DFT results

Compound & Symmetry & Case & Method & Surface formation energy [J/m2] \\
\hline
ZnAlNO & Pca21 & (100) surface, 13.7 Å film & r2SCAN+D3(BJ)-ATM & 1.90 \\
CaLaCo$_4$Ge$_4$ & P4/mmm, tetragonal & (101) surface plane, 11.1 Å thick film & r2SCAN & 1.54 \\